{"formula": "SnPbTi2O6", "sg": "I4mm", "xc": "mBEEF", "remark": "doubtful: it relaxed to a cell whose proportions differ from the given one's by over 8%", "volume [Å³/atom]": 14.0}